{"compound": "orthorhombic ordered Ta0.5Nb0.5W3", "space_group": "Imm2, orthorhombic", "method": "OFR2", "remark": "doubtful: it includes the strain energy of another functional's geometry", "E_f [eV atom⁻¹]": -0.1}